Computed values

Task: estimate the DFT-r2SCAN result for Ti₄IrZn (P4/mmm).
Answer: mean Bader charge (Ti) 0.73 e, mean Bader charge (Ir) -1.83 e and mean Bader charge (Zn) -1.10 e

Task: estimate the DFT-r2SCAN result for Sr5Pt2Sn (I4/mcm).
Answer: mean Bader charge (Sr) 1.24 e, mean Bader charge (Pt) -1.88 e and mean Bader charge (Sn) -2.46 e

Task: estimate the r2SCAN+rVV10 result for MgGa₂I₈ (C2/m).
Answer: mean Bader charge (Mg) 1.67 e, mean Bader charge (Ga) 1.05 e and mean Bader charge (I) -0.47 e

Task: estimate the r2SCAN+rVV10 result for NaCl-type ErSb.
Answer: mean Bader charge (Er) 1.66 e and mean Bader charge (Sb) -1.66 e

Task: estimate the r2SCAN+rVV10 result for Rb₃SbS₃ (P2₁3).
Answer: mean Bader charge (Rb) 0.81 e, mean Bader charge (Sb) 1.03 e and mean Bader charge (S) -1.15 e

Task: estimate the r2SCAN+rVV10 result for LiTl2YCl6 (P21/c).
Answer: mean Bader charge (Li) 0.92 e, mean Bader charge (Tl) 0.78 e, mean Bader charge (Y) 2.17 e and mean Bader charge (Cl) -0.77 e

Q: What does r2SCAN+rVV10 give for Cs₂SnIBr₃ (I4mm)?
A: The mean Bader charge (Cs) is 0.86 e, the mean Bader charge (Sn) is 1.14 e, the mean Bader charge (I) is -0.73 e and the mean Bader charge (Br) is -0.71 e.

Q: What does r2SCAN+U give for SrLaCrSnO₆ (Pc)?
A: The mean Bader charge (Sr) is 1.62 e, the mean Bader charge (La) is 2.16 e, the mean Bader charge (Cr) is 1.89 e, the mean Bader charge (Sn) is 2.55 e and the mean Bader charge (O) is -1.37 e.

Task: estimate the DFT-r2SCAN result for Ti₇Al₆ (R3̄m).
Answer: mean Bader charge (Ti) 0.72 e and mean Bader charge (Al) -0.84 e

Q: What does r2SCAN+rVV10 give for Na₂SrZrCl₈ (P2/m)?
A: The mean Bader charge (Na) is 0.89 e, the mean Bader charge (Sr) is 1.64 e, the mean Bader charge (Zr) is 2.47 e and the mean Bader charge (Cl) is -0.74 e.

Q: What does r2SCAN+rVV10 give for Ag₆RhBr₁₂ (R3̄)?
A: The mean Bader charge (Ag) is 0.60 e, the mean Bader charge (Rh) is 0.74 e and the mean Bader charge (Br) is -0.36 e.

Q: What does DFT-r2SCAN give for La₃AlSn (C2/m)?
A: The mean Bader charge (La) is 1.01 e, the mean Bader charge (Al) is -1.22 e and the mean Bader charge (Sn) is -1.81 e.

Task: estimate the r2SCAN+rVV10 result for CdGaCl₄ (P1̄).
Answer: mean Bader charge (Cd) 0.68 e, mean Bader charge (Ga) 1.64 e and mean Bader charge (Cl) -0.58 e

Q: What does DFT-r2SCAN give for La₂Rh₄Ge₃Bi (P4̄m2)?
A: The mean Bader charge (La) is 1.60 e, the mean Bader charge (Rh) is -0.80 e, the mean Bader charge (Ge) is -0.04 e and the mean Bader charge (Bi) is 0.13 e.

Q: What does DFT-r2SCAN give for Mg₉Si₅ (R32)?
A: The mean Bader charge (Mg) is 1.55 e and the mean Bader charge (Si) is -2.79 e.

Q: What does r2SCAN+rVV10 give for MnTiTe₄ (P2/m)?
A: The mean Bader charge (Mn) is 0.86 e, the mean Bader charge (Ti) is 1.49 e and the mean Bader charge (Te) is -0.59 e.